When BaAgScTe₃ [Cmcm, no. 63] is calculated with r²SCANh, the computed band gap is 1.18 eV.

When Sc2O2S [P63/mmc] is calculated with HSE06, the computed band gap is 3.16 eV.

We ran r²SCANh on AgAsSe₂ [R3̄m, no. 166] and found that its computed band gap is 0.46 eV. Experimentally, AgAsSe2 (rocksalt (B1), Fm-3m) has a band gap of 0.9 eV.

When TaGe₃₂Si₃₁ [P4̄3m, no. 215] is calculated with HSE06, the computed band gap is 0.64 eV.

We ran HSE06 on Ti2VO5 [Cmcm] and found that its computed band gap is 0.00 eV.

When KCu₂TaSe₄ [Ama2, no. 40] is calculated with HSE06, the computed band gap is 2.55 eV.

When RuSe2 [Pa-3] is calculated with HSE06, the computed band gap is 1.26 eV. As measured, it has an optical gap of 1.0 eV (298 K).

When LaInTeO₆ [P3̄1c, no. 163] is calculated with r²SCAN, the computed band gap is 3.68 eV.

We ran r²SCAN on MnNi₆Zn [P4/mmm, no. 123] and found that its computed band gap is 0.00 eV.

We ran HSE06 on Cu₃SI [Pnma, no. 62] and found that its computed band gap is 1.72 eV.

We ran r²SCAN+D4 on AuGeSe [Pbcn, no. 60] and found that its computed band gap is 0.56 eV.

When Nb₃TeBr₃Cl₄ [P3m1, no. 156] is calculated with G0W0 with spin-orbit coupling, the computed band gap is 1.66 eV.

When KNa₃Al₄Te₆ [C2/m, no. 12] is calculated with r²SCAN+rVV10, the computed band gap is 2.01 eV.

We ran DD-RSH-CAM on PN₅S₃F₂ [R3m, no. 160] and found that its computed band gap is 5.42 eV.

We ran HSE06 on ZnSb₂Te₄ [R3̄m, no. 166] and found that its computed band gap is 0.16 eV.

We ran HSE06+D3 on GeS₂ [R3̄m, no. 166] (NM calculation) and found that its computed band gap is 1.12 eV. As measured, GeS2 (amorphous, glass) has an optical gap of 3.2 eV (approximate).